Computed values

Ca1 K1 Na1 Sn1 [F4̄3m, cubic] / DFT (r2SCAN) / computed smallest same-k valence-to-conduction gap with SOC: 1.36 eV